Task: estimate the DFT (r2SCAN) result for LaRhAuSi₂ (I4̄m2, #119).
Answer: average Bader charge of La 1.58 e, average Bader charge of Rh -0.76 e, average Bader charge of Au -1.02 e and average Bader charge of Si 0.10 e

Task: estimate the DFT (r2SCAN) result for Er3Ag3Ga8 (Immm).
Answer: average Bader charge of Er 1.55 e, average Bader charge of Ag -0.44 e and average Bader charge of Ga -0.41 e

Task: estimate the r2SCAN+rVV10 result for Pr7C3Br10 (P-1).
Answer: average Bader charge of Pr 1.69 e, average Bader charge of C -1.42 e and average Bader charge of Br -0.76 e

Task: estimate the r2SCAN+U result for SrLa3Fe4O12 (Pm).
Answer: average Bader charge of Sr 1.62 e, average Bader charge of La 2.16 e, average Bader charge of Fe 1.91 e and average Bader charge of O -1.31 e

Q: What does DFT (r2SCAN) give for Sc₆AgGa₃ (P2₁/m, #11)?
A: The average Bader charge of Sc is 1.29 e, the average Bader charge of Ag is -2.11 e and the average Bader charge of Ga is -1.88 e.

Q: What does r2SCAN+rVV10 give for BiGa₂Te₄ (I4/m, #87)?
A: The average Bader charge of Bi is 0.64 e, the average Bader charge of Ga is 0.69 e and the average Bader charge of Te is -0.50 e.

Task: estimate the DFT (r2SCAN) result for CeTh₄O₁₀ (R3̄m, #166).
Answer: average Bader charge of Ce 2.40 e, average Bader charge of Th 2.77 e and average Bader charge of O -1.35 e

Task: estimate the DFT (r2SCAN) result for La₂YRh₄Ge₃ (P4̄m2, #115).
Answer: average Bader charge of La 1.55 e, average Bader charge of Y 1.53 e, average Bader charge of Rh -0.95 e and average Bader charge of Ge -0.28 e

Q: What does DFT (r2SCAN) give for ScPd₃Cu₂ (Cmmm, #65)?
A: The average Bader charge of Sc is 1.63 e, the average Bader charge of Pd is -0.62 e and the average Bader charge of Cu is 0.11 e.

Q: What does DFT (r2SCAN) give for CaLaCu₄Si₂ (P6̄m2, #187)?
A: The average Bader charge of Ca is 1.39 e, the average Bader charge of La is 1.44 e, the average Bader charge of Cu is -0.49 e and the average Bader charge of Si is -0.44 e.

Q: What does DFT (r2SCAN) give for Mg₄Ag₁₅Al (P4/mmm, #123)?
A: The average Bader charge of Mg is 1.57 e, the average Bader charge of Ag is -0.48 e and the average Bader charge of Al is 0.98 e.

Q: What does DFT (r2SCAN) give for Ta₆V₃Fe₃C₂ (Imm2, #44)?
A: The average Bader charge of Ta is 0.94 e, the average Bader charge of V is 0.42 e, the average Bader charge of Fe is -0.89 e and the average Bader charge of C is -2.12 e.

Q: What does r2SCAN+U+rVV10 give for NaTl₂MnCl₅ (Cmc2₁, #36)?
A: The average Bader charge of Na is 0.87 e, the average Bader charge of Tl is 0.74 e, the average Bader charge of Mn is 1.46 e and the average Bader charge of Cl is -0.76 e.

Q: What does DFT (r2SCAN) give for Pd5Si (C2/m)?
A: The average Bader charge of Pd is -0.21 e and the average Bader charge of Si is 1.03 e.

Q: What does DFT (r2SCAN) give for Mg₂RhIrSn₄ (Amm2, #38)?
A: The average Bader charge of Mg is 1.57 e, the average Bader charge of Rh is -1.54 e, the average Bader charge of Ir is -1.94 e and the average Bader charge of Sn is 0.08 e.

Q: What does DFT (r2SCAN) give for FeRh₆Ga₅ (Cmmm, #65)?
A: The average Bader charge of Fe is 0.75 e, the average Bader charge of Rh is -0.67 e and the average Bader charge of Ga is 0.65 e.